an In vacancy near the interface of Al2O3 on As-terminated In0.5Ga0.5As(001), 8.4 Å into the In0.5Ga0.5As from interface 2, the lower As-terminated (001) face of In0.5Ga0.5As against Al2O3, at a site bonded to 4 As by TASK (remark: one site in one model; the same calculation in HSE06 missed its lab check) -> (-2/-3) charge transition level above the VBM of In₀.₅Ga₀.₅As 0.59 eV